Computed values

NaLaAuAs (space group F-43m) | PBEsol | minimum optical phonon frequency ω_min at the Γ point (imaginary modes negative): 71.96 cm^-1 | optical anisotropy Δn (n_e − n_o): 0.000
CN (space group Pnnm), -0.5% uniaxial strain along [010] | HSE06 | minimum optical phonon frequency ω_min at the Γ point (imaginary modes negative): 296.4 cm^-1
AgF₂H (space group P6₃/mmc, hexagonal), strained +3% in shear between [11̄00] and [0001] | r2SCAN+D3(BJ) | minimum optical phonon frequency ω_min at the Γ point (imaginary modes negative): 12.27 cm^-1 | mean high-frequency relative permittivity: 2.320 | isotropically averaged refractive index n(λ → ∞): 1.523
AlAs₂Ga₃Sb₂ (space group R3m, rhombohedral), uniaxially strained by -1% along [11̄00] | PBEsol | minimum optical phonon frequency ω_min at the Γ point (imaginary modes negative): 37.90 cm^-1
Ta₇Mo intermetallic (space group Cmmm, orthorhombic), -0.8% equibiaxial strain in (010) | PBEsol | minimum optical phonon frequency ω_min at the Γ point (imaginary modes negative): 98.46 cm^-1
HfFe₄Pd intermetallic (space group F4̄3m, cubic), strained +4.5% in shear between [110] and [001] | MACE-MPA-0 (machine-learned potential) | minimum optical phonon frequency ω_min at the Γ point (imaginary modes negative): 113.4 cm^-1
MgHfNi₂ intermetallic (space group Fm3̄m, cubic) | SevenNet-0 (machine-learned potential) | minimum optical phonon frequency ω_min at the Γ point (imaginary modes negative): 118.0 cm^-1
As₂MgO₆ (space group P3̄1m, trigonal), uniaxially strained by -1.6% along [112̄0] | r2SCAN | minimum optical phonon frequency ω_min at the Γ point (imaginary modes negative): 196.3 cm^-1
AcBrS (space group P4/nmm, tetragonal), uniaxially strained by -1.2% along [001] | r2SCAN | minimum optical phonon frequency ω_min at the Γ point (imaginary modes negative): 63.39 cm^-1 | mean high-frequency relative permittivity: 4.440 | isotropically averaged refractive index n(λ → ∞): 2.107 | optical anisotropy Δn (n_e − n_o): -0.091
calcium cobalt silicide CaCo₂Si₂ (space group I4/mmm, tetragonal), [110] axis strained by +3%, remaining dimensions unchanged | HSE06 | minimum optical phonon frequency ω_min at the Γ point (imaginary modes negative): 194.7 cm^-1
magnesium tin oxide Mg₂SnO₄ (space group Cmc2₁, orthorhombic), under 5 GPa | PBEsol | minimum optical phonon frequency ω_min at the Γ point (imaginary modes negative): -33.21 cm^-1 | mean high-frequency relative permittivity: 3.847 | isotropically averaged refractive index n(λ → ∞): 1.961
Zr2Bi (space group I4/mmm) | r2SCAN | minimum optical phonon frequency ω_min at the Γ point (imaginary modes negative): 56.33 cm^-1
IrCu2Al (space group P2/m) | PET-OMAD-S (machine-learned potential) | minimum optical phonon frequency ω_min at the Γ point (imaginary modes negative): 79.23 cm^-1
K₂Li₂SeTe (space group P4mm, tetragonal) | PBEsol | minimum optical phonon frequency ω_min at the Γ point (imaginary modes negative): 79.24 cm^-1 | mean high-frequency relative permittivity: 4.390 | isotropically averaged refractive index n(λ → ∞): 2.095 | optical anisotropy Δn (n_e − n_o): -0.068
PdNb2Te6 (space group C2/m) | r2SCAN+rVV10 | minimum optical phonon frequency ω_min at the Γ point (imaginary modes negative): 49.55 cm^-1
strontium copper bismuth fluoride SrCuBiF (space group P4/nmm, tetragonal) | HSEsol | minimum optical phonon frequency ω_min at the Γ point (imaginary modes negative): 49.99 cm^-1
AlGeO₈Sc₃ (space group Cm, monoclinic) | r2SCAN | minimum optical phonon frequency ω_min at the Γ point (imaginary modes negative): 105.4 cm^-1 | mean high-frequency relative permittivity: 3.891 | isotropically averaged refractive index n(λ → ∞): 1.973
NbTi₂Ru₃ intermetallic (space group P4/mmm, tetragonal), using the ZrTi₂Ru₃ cell parameters | PET-OMAD-S (machine-learned potential) | minimum optical phonon frequency ω_min at the Γ point (imaginary modes negative): 98.11 cm^-1
CrB-type ScSi, uniaxially strained by -1% along [010] | HISS | minimum optical phonon frequency ω_min at the Γ point (imaginary modes negative): 200.9 cm^-1
radium strontium bromide RaSrBr₄ (space group R3̄m, rhombohedral), +1% equibiaxial strain in (0001) | PBEsol | minimum optical phonon frequency ω_min at the Γ point (imaginary modes negative): 41.34 cm^-1 | mean high-frequency relative permittivity: 3.373 | isotropically averaged refractive index n(λ → ∞): 1.837 | optical anisotropy Δn (n_e − n_o): -0.003
InAlNSb (space group P3m1) | PBEsol | minimum optical phonon frequency ω_min at the Γ point (imaginary modes negative): 59.33 cm^-1
Al₄GeO₈ (space group C2/m, monoclinic), uniaxially strained by -1% along [100] | r2SCAN | minimum optical phonon frequency ω_min at the Γ point (imaginary modes negative): 174.3 cm^-1 | mean high-frequency relative permittivity: 3.032 | isotropically averaged refractive index n(λ → ∞): 1.741
C₂SiTi₂W (space group P3m1, trigonal) | PET-MAD-S 1.6 (machine-learned potential) | minimum optical phonon frequency ω_min at the Γ point (imaginary modes negative): 72.80 cm^-1
Ge₂NiPtSi₂ (space group R3̄m, rhombohedral) | r2SCAN | minimum optical phonon frequency ω_min at the Γ point (imaginary modes negative): 57.01 cm^-1
Cl₃GeH₄N (space group R3, rhombohedral) | PBEsol+D3(BJ) | minimum optical phonon frequency ω_min at the Γ point (imaginary modes negative): 57.40 cm^-1
hafnium cobalt nickel silicide HfCoNiSi₃ (space group R3m, rhombohedral), under 4 GPa | PET-OMat-S (machine-learned potential) | minimum optical phonon frequency ω_min at the Γ point (imaginary modes negative): 109.9 cm^-1
hafnium ruthenium boride HfRu₃B (space group Pm3̄m, cubic) | SevenNet-l3i5 (machine-learned potential) | minimum optical phonon frequency ω_min at the Γ point (imaginary modes negative): 87.37 cm^-1
MgO₃Si ilmenite, strained +6.75% in shear between [112̄0] and [0001] | HSE06 | minimum optical phonon frequency ω_min at the Γ point (imaginary modes negative): 267.1 cm^-1
cadmium zinc telluride Cd₅ZnTe₆ (space group P3m1, trigonal) | r2SCAN | minimum optical phonon frequency ω_min at the Γ point (imaginary modes negative): 19.08 cm^-1 | average κ_L at 300 K: 3.906 W/(m K) | phonon thermal conductivity perpendicular to the c-axis at 300 K: 3.958 W/(m K) | mean κ_lat of the monoisotopic crystal at T = 300 K: 3.965 W/(m K)
Ca2AlGeP (space group P21/m) | PET-OMAD-S (machine-learned potential) | minimum optical phonon frequency ω_min at the Γ point (imaginary modes negative): 75.70 cm^-1 | average κ_L at 300 K: 1.939 W/(m K) | mean κ_lat of the monoisotopic crystal at T = 300 K: 1.953 W/(m K)
As₄In₅P (space group I4̄m2, tetragonal), under biaxial strain of +2.4% in the (001) plane, other dimensions fixed | GFN1-xTB (tight binding) | minimum optical phonon frequency ω_min at the Γ point (imaginary modes negative): 31.47 cm^-1
scandium indium sulfide ScInS₃ (space group P2₁/m, monoclinic), using the ScInSe₃ cell parameters | r2SCAN | minimum optical phonon frequency ω_min at the Γ point (imaginary modes negative): 37.84 cm^-1 | mean high-frequency relative permittivity: 5.095 | isotropically averaged refractive index n(λ → ∞): 2.257